First-principles data

Formula	Functional	Remark	Average Ga Born effective charge Z* [e]	Average Se Born effective charge Z* [e]	Average Si Born effective charge Z* [e]	Average Te Born effective charge Z* [e]
amorphous Si34Ga20Te30Se16	r2SCAN+rVV10	a learned potential made the glass	2.04	-1.74	0.77	-1.34